Computed values

Ga3AlAs2Bi2 (space group Cm) by DFT-PBEsol => computed Eg 0.00 eV